Calculated properties

Q: What does PBE0-D3(BJ)//ωB97X-D3(BJ) give for gaseous HfCp2Cl2 (name: dichlorobis(cyclopentadienyl)hafnium) (remark: not checked against measurements)?
A: The vertical ionisation energy (VIE) is 8.39 eV, the adiabatic ionisation potential (AIP) is 8.16 eV, the electron affinity (vertical) is 0.19 eV, the AEA is 0.61 eV and the anion vertical detachment energy is 0.94 eV.

Task: estimate the PBE0-D3(BJ)//ωB97X-D3(BJ) result for gaseous RuMe2 (name: dimethylruthenium) (remark: not checked against measurements).
Answer: vertical ionisation energy (VIE) 7.39 eV, adiabatic ionisation potential (AIP) 7.26 eV and electron affinity (vertical) 0.54 eV

Task: estimate the PBE0-D3(BJ)//ωB97X-D3(BJ) result for gaseous HfF3(OH) (name: trifluoro(hydroxo)hafnium) (remark: not checked against measurements).
Answer: vertical ionisation energy (VIE) 12.72 eV, adiabatic ionisation potential (AIP) 11.89 eV, AEA 0.06 eV and anion vertical detachment energy 1.88 eV

Task: estimate the PBE0-D3(BJ)//ωB97X-D3(BJ) result for gaseous tBuI (name: tert-butyl iodide).
Answer: vertical ionisation energy (VIE) 8.90 eV and adiabatic ionisation potential (AIP) 8.72 eV